Q: What does RPBE//r2SCAN+rVV10 give for the reaction O(surface) + H2S(g) → S(surface) + H2O(g) on initially bare monoclinic WO3(001), after replacing 3.7 O per nm² by S (1.08 nm² cell) (remark: not checked against measurements)?
A: The average ΔE of reaction over the coverage range from zero to the present coverage is 0.21 eV and the avg. reaction energy, initial coverage 2.8 nm⁻², final coverage as stated is 0.22 eV.

Q: What does rev-vdW-DF2//r2SCAN+rVV10 give for the reaction O(surface) + 2 HF(g) → 2 F(surface) + H2O(g) on fluorinated anatase-phase TiO2(101) with 5.2 and 5.2 nm⁻² of terminal and bridging F respectively, after replacing 3.4 nm⁻² O by 2 F each (1.16 nm² slab cell) (remark: not checked against measurements; a rebuilt layer, which a real surface needn't reach)?
A: The average ΔE of reaction over the coverage range from zero to the present coverage is -0.69 eV and the avg. reaction energy, initial coverage 2.6 nm⁻², final coverage as stated is -0.74 eV.

Q: What does RPBE//r2SCAN+rVV10 give for the reaction O(surface) + Br2(g) → 2 Br(surface) + 1/2 O2(g) on initially bare bixbyite Y2O3(111), after replacing 4.6 O per nm² by 2 Br each (1.94 nm² cell) (remark: not checked against measurements; a rebuilt layer, which a real surface needn't reach)?
A: The average ΔE of reaction over the coverage range from zero to the present coverage is -0.14 eV.

Q: What does r2SCAN+rVV10 give for the reaction Cl(g) → Cl(surface) on bare Ir(100) following chlorine adsorption, 13.6 × 10¹⁴ cm⁻² Cl added (1.18 nm² slab cell) (remark: this method missed its lab check; a rebuilt layer, which a real surface needn't reach)?
A: The average ΔE of reaction over the coverage range from zero to the present coverage is -2.90 eV.

Task: estimate the rev-vdW-DF2//r2SCAN+rVV10 result for the reaction N(surface) + O2(g) → 2 O(surface) + 1/2 N2(g) on initially bare cubic TaN(100), after replacing 10.4 N per nm² by 2 O each (0.77 nm² cell) (remark: not checked against measurements; a rebuilt layer, which a real surface needn't reach; r2SCAN+rVV10's magnetism here may be an artefact; the slab may be too thin; the starting surface has a lower form).
Answer: average ΔE of reaction over the coverage range from zero to the present coverage -6.38 eV

Q: What does r2SCAN+rVV10 give for the reaction H2O(g) → O(surface) + H2(g) on bare Ag(111) following oxygen adsorption, 4.6 × 10¹⁴ cm⁻² O added (0.86 nm² slab cell) (remark: this method missed its lab check; a rebuilt layer, which a real surface needn't reach)?
A: The average ΔE of reaction over the coverage range from zero to the present coverage is 1.90 eV.

Task: estimate the r2SCAN+rVV10 result for the reaction HBr(g) → Br(surface) + 1/2 H2(g) on initially bare GaAs(110), after adsorbing 8.9 Br per nm² (1.35 nm² cell) (remark: this method missed its lab check on metals; a rebuilt layer, which a real surface needn't reach).
Answer: average ΔE of reaction over the coverage range from zero to the present coverage -1.00 eV

Q: What does rev-vdW-DF2//r2SCAN+rVV10 give for the reaction O(g) → O(surface) on Ge(111) with 1 ML on-top Cl (one per top Ge) and 14.4 O/nm² adsorbed (1.25 nm² slab cell) (remark: r2SCAN+rVV10 missed its lab check on metals; a rebuilt layer, which a real surface needn't reach)?
A: The average ΔE of reaction over the coverage range from zero to the present coverage is -5.36 eV.

Q: What does RPBE//r2SCAN+rVV10 give for the reaction NH2(surface) + 1/2 F2(g) → F(surface) + 1/2 N2(g) + H2(g) on β-Si3N4(10-10) with 4.5 NH2 per nm² and 4.5 NH per nm², after exchanging 4.5 NH2 per nm² for F (1.32 nm² slab cell) (remark: not checked against measurements)?
A: The average ΔE of reaction over the coverage range from zero to the present coverage is -2.98 eV.

Q: What does HSE06//r2SCAN+rVV10 give for the reaction OH(surface) + 1/2 F2(g) → F(surface) + 1/2 O2(g) + 1/2 H2(g) on Si(111), with one OH on each top Si atom, after replacing 7.8 OH per nm² by F (1.15 nm² cell) (remark: r2SCAN+rVV10 missed its lab check on metals)?
A: The average ΔE of reaction over the coverage range from zero to the present coverage is -0.60 eV.

Q: What does RPBE//r2SCAN+rVV10 give for the reaction HF(g) → HF(surface, split or whole) on GaN(10-10), with one OH on each top Ga and one H on each top N, after adsorbing 6.1 HF per nm² (0.99 nm² cell) (remark: not checked against measurements; a rebuilt layer, which a real surface needn't reach)?
A: The average ΔE of reaction over the coverage range from zero to the present coverage is -0.74 eV and the avg. reaction energy, initial coverage 4.1 nm⁻², final coverage as stated is -0.59 eV.

Q: What does rev-vdW-DF2//r2SCAN+rVV10 give for the reaction HCl(g) → Cl(surface) + 1/2 H2(g) on bare Ta(110) following chlorine adsorption, 3.3 × 10¹⁴ cm⁻² Cl added (0.92 nm² slab cell) (remark: r2SCAN+rVV10 missed its lab check)?
A: The average ΔE of reaction over the coverage range from zero to the present coverage is -2.56 eV.

Q: What does r2SCAN+rVV10 give for the reaction NH3(g) → N(surface) + 3/2 H2(g) on initially bare NiSi(010), in the setting Pnma, whose b is the shortest axis, after adsorbing 7.1 N per nm² (1.13 nm² cell) (remark: not checked against measurements; a rebuilt layer, which a real surface needn't reach; the starting surface has a lower form)?
A: The average ΔE of reaction over the coverage range from zero to the present coverage is -0.21 eV.

Q: What does RPBE//r2SCAN+rVV10 give for the reaction 1/2 F2(g) → F(surface) on initially unpassivated 4H-SiC(11-20) with 22.4 nm⁻² adsorbed F (1.07 nm² slab cell) (remark: r2SCAN+rVV10 missed its lab check on metals; a rebuilt layer, which a real surface needn't reach)?
A: The average ΔE of reaction over the coverage range from zero to the present coverage is -3.69 eV and the avg. reaction energy, initial coverage 18.7 nm⁻², final coverage as stated is -3.50 eV.

Task: estimate the rev-vdW-DF2//r2SCAN+rVV10 result for the reaction H2O(g) → O(surface) + H2(g) on O adsorbed on clean InP(110), coverage 0.7 nm⁻² (1.47 nm² slab cell) (remark: r2SCAN+rVV10 missed its lab check on metals; this coverage is unstable against its neighbours, or a lower structure was missed).
Answer: average ΔE of reaction over the coverage range from zero to the present coverage 0.63 eV

Q: What does RPBE//r2SCAN+rVV10 give for the reaction N(g) → N(surface) on initially bare Rh(111), after adsorbing 5.4 N per nm² (0.75 nm² cell) (remark: r2SCAN+rVV10 missed its lab check; r2SCAN+rVV10's magnetism here may be an artefact)?
A: The average ΔE of reaction over the coverage range from zero to the present coverage is -4.96 eV.